formula; symmetry; functional; near-Fermi-level density of states (DOS, window half-width ≈ 0.4 eV) [states/eV per atom]
cesium calcium fluoride (Cs₄CaF₅); I4/m, #87; LDA; 0.145
Mo₃Cr intermetallic; P4/mmm, #123; r2SCAN+SOC; 0.649